DFT results

Task: estimate the LDA result for NiHfAs₂ (space group Pnma, no. 62).
Answer: density of states within about 0.4 eV of the Fermi level 0.498 states/eV per atom

Task: estimate the r²SCAN result for Sr₁₁Ca (space group P4/mmm, no. 123).
Answer: density of states within about 0.4 eV of the Fermi level 1.199 states/eV per atom

Task: estimate the LDA result for a neutral H vacancy (site 1 of 5) in KMgH9C2O10 (space group P-1) (46-atom cell, from the pure elements) (remark: doubtful: it includes the strain energy of another functional's geometry).
Answer: formation energy 3.13 eV

Task: estimate the r²SCAN result for FeN₂ (space group Pnnm, no. 58) (remark: doubtful: it relaxed to a cell whose proportions differ from the given one's by over 8%).
Answer: volume 8.0 Å³ per atom

Task: estimate the SevenNet-l3i5 (machine-learned potential) result for the neutral point defect V_Ir in Ti₂Fe₂IrRhAl₂ (space group P-4m2, no. 115) (relative to the pure elements, supercell of 32 atoms).
Answer: formation energy 2.37 eV

Task: estimate the r²SCAN result for the point defect In_Ge in Ti₄C₃Ge (space group P6₃/mmc, no. 194) (25% In substitution).
Answer: density of states within about 0.4 eV of the Fermi level 0.274 states/eV per atom

Q: What does r²SCAN give for Cu substituting for Ag (site 1 of 3) in Ba2Ag4Ga3Al (space group C222) (1 in 12)?
A: The density of states within about 0.4 eV of the Fermi level is 0.536 states/eV per atom.

Q: What does GGA-PBEsol give for the neutral point defect Gaᵢ in Ga₅N₂As₃ (space group C2, no. 5) (relative to the pure elements, supercell of 30 atoms)?
A: The formation energy is 2.99 eV.

Task: estimate the PBEsol+DMFT result for the point defect Ni_V in MgVO₃ (space group Cmcm, no. 63) (25% Ni substitution).
Answer: largest lasting moment of a d shell in the paramagnet 1.764 μB and largest instantaneous moment of a d shell 1.830 μB

Task: estimate the GGA-PBEsol result for the (010) NaO₃ surface (space group Imm2, no. 44) (13.5 Å slab).
Answer: work function 5.38 eV

Q: What does HSE give for TaWMo₄RuIr (space group Pmm2, no. 25)?
A: The volume is 15.4 Å³ per atom.

Q: What does GGA-PBEsol give for Pd₆Ag₇Hg (space group C2, no. 5)?
A: The calculated band gap is 0.00 eV.